Computed values

1. BaHgPb (P3m1): r²SCAN shear modulus G 17 GPa, Young's modulus of elasticity 44 GPa
2. IrOsYB2 (Fdd2): r²SCAN shear modulus G 56 GPa, Young's modulus of elasticity 155 GPa
3. Ga3CoGd2 (P6/mmm): r²SCAN shear modulus G 56 GPa, Young's modulus of elasticity 137 GPa
4. Zn2RhLa (Pnma), no spin: r²SCAN shear modulus G 29 GPa, Young's modulus of elasticity 79 GPa
5. MoNiP2 (P63/mmc): r²SCAN shear modulus G 116.8 GPa, Young's modulus of elasticity 293 GPa
6. Ru2NbHf (Fm-3m): PBE shear modulus G 54.9 GPa, Young's modulus of elasticity 152 GPa
7. SnCdAg2Se4 (Pmn21), no spin: r²SCAN+rVV10 shear modulus G 11 GPa, Young's modulus of elasticity 32 GPa
8. Os2SrAs2 (I4/mmm): r²SCAN+rVV10 shear modulus G 38 GPa, Young's modulus of elasticity 100 GPa
9. AlTiAu2 (Fm-3m): r²SCAN shear modulus G 26 GPa, Young's modulus of elasticity 73 GPa
10. VNbGeC (P-3m1): r²SCAN shear modulus G 102 GPa, Young's modulus of elasticity 261 GPa
11. Sn4In3Sc3 (Amm2): r²SCAN shear modulus G 34 GPa, Young's modulus of elasticity 87 GPa
12. Nb2LaRb2O7Cl (P4/mmm): r²SCAN shear modulus G 31 GPa, Young's modulus of elasticity 80 GPa
13. NiB2S2 (P-6m2), no spin: PBE shear modulus G 93 GPa, Young's modulus of elasticity 228 GPa
14. MoIr6Sn (P-6m2): PBE shear modulus G 130 GPa, Young's modulus of elasticity 340 GPa
15. SnRh3NiFe (I4/mmm): r²SCAN shear modulus G 40 GPa, Young's modulus of elasticity 113 GPa
16. TbB2H2 (P-3m1): PBE shear modulus G 85 GPa, Young's modulus of elasticity 214 GPa
17. Au2KSbP2 (C2/c): r²SCAN+rVV10 shear modulus G 17.9 GPa, Young's modulus of elasticity 48.3 GPa
18. Ba2EuB2O6 (C2/m): r²SCAN shear modulus G 35 GPa, Young's modulus of elasticity 92 GPa
19. Al2Ga2CuNi5 (R-3m): r²SCAN shear modulus G 46 GPa, Young's modulus of elasticity 127 GPa
20. ZrPt2F8 (I422): r²SCAN shear modulus G 38 GPa, Young's modulus of elasticity 95 GPa
21. Be11Ni6Sc2 (R-3m), no spin: r²SCAN shear modulus G 85 GPa, Young's modulus of elasticity 214 GPa
22. AuCsO2 (Cmcm): r²SCAN+rVV10 shear modulus G 12 GPa, Young's modulus of elasticity 33 GPa
23. Be4MgO5 (I-4): r²SCAN shear modulus G 117 GPa, Young's modulus of elasticity 293 GPa
24. RbCsSe (F-43m): r²SCAN+rVV10 shear modulus G 5 GPa, Young's modulus of elasticity 14 GPa